DFT results

Calculations on CaInP (P3m1) with DFT-r2SCAN yield an atomic volume of 26 A^3/atom.

With DFT-r2SCAN, we obtain for cubic Ca3NF3 (Pm-3m, no. 221) an atomic volume of 16 A^3/atom.

With DFT-r2SCAN, we obtain for monoclinic ZnSiP2 (Cm, no. 8) an atomic volume of 19 A^3/atom.

Calculations on MgCu4Sn (F-43m) (-2% biaxial strain in the (001) plane) with PET-OMAD-S (machine-learned potential) yield an atomic volume of 14 A^3/atom.

Calculations on tetragonal SrPdZnGa2 (I-4m2, no. 119) with PET-OMAD-S (machine-learned potential) yield an atomic volume of 20 A^3/atom.

With DFT-HSE06, we obtain for rhombohedral CdMg2S2Se (R3m, no. 160) (under 8 GPa pressure) an atomic volume of 22 A^3/atom.

Calculations on monoclinic ZnSiPSb (Cc, no. 9) with PBEsol+D3(BJ) yield an atomic volume of 22 A^3/atom.

With r2SCAN-L, we obtain for SnSi2Ge3 (I-4m2) (-1% uniaxial strain along [001]) an atomic volume of 24 A^3/atom.